First-principles data

We ran PBE0 on a pair made of S on the O site and N at an interstitial site (S_{O}–N_{i}) in monoclinic HfO2 (remark: S_O–N_i(-1) can rearrange into a lower defect; S_O–N_i can rearrange into a lower defect; a level of S_O–N_i may be missing) and found that its metastable (-1/-2) CTL above the VBM is 3.98 eV. When a pair made of Be on the Al site and C on the N site (Be_{Al}–C_{N}) in wurtzite AlN is calculated with DFT-HSE06, the metastable (+3/+2) CTL above the VBM is 1.06 eV, the metastable (+3/+2) CTL below the CBM is 4.54 eV, the metastable (+2/+1) CTL above the VBM is 1.22 eV, the metastable (+2/+1) CTL below the CBM is 4.38 eV, the metastable (+1/0) CTL above the VBM is 0.82 eV and the metastable donor ionization energy (+1/0) is 4.78 eV. When a pair made of Mg on the Hf site and Sc on the Hf site (Mg_{Hf}–Sc_{Hf}) in HfZrO4 (Pc, monoclinic) (ordered alloy) is calculated with DFT-r2SCAN, the metastable (-1/-2) CTL above the VBM is 0.94 eV and the metastable (-2/-3) CTL above the VBM is 0.69 eV. When Ge on Al's site in alpha-Al2O3 (R-3c) is calculated with PBE0, the metastable (+1/0) CTL above the VBM is 6.32 eV, the metastable acceptor ionization energy (0/-1) is 5.64 eV and the metastable (-1/-2) CTL above the VBM is 8.19 eV. When a pair made of C on the O site and N on the O site (C_{O}–N_{O}) in β-Ga2O3 is calculated with DFT-HSE06, the metastable (+3/+2) CTL above the VBM is 2.41 eV, the metastable (+3/+2) CTL below the CBM is 1.77 eV, the metastable (+2/+1) CTL above the VBM is 2.42 eV, the metastable (+2/+1) CTL below the CBM is 1.77 eV, the metastable (+1/0) CTL above the VBM is 2.86 eV and the metastable donor ionization energy (+1/0) is 1.32 eV. When a pair made of C on the O site and H at an interstitial site (C_{O}–H_{i}) in monoclinic ZrO2 is calculated with DFT-HSE06 (remark: C_O–H_i(+7) may not be converged), the metastable (+7/+6) CTL above the VBM is 2.93 eV and the metastable (+7/+6) CTL below the CBM is 2.28 eV. We ran DFT-r2SCAN on a pair made of P on the N site and a N interstitial (P_{N}–N_{i}) in wurtzite GaN (remark: P_N–N_i(+3) has rearranged away from the named sites) and found that its metastable (+4/+3) CTL above the VBM is -0.31 eV and its metastable (+3/+2) CTL above the VBM is 1.14 eV.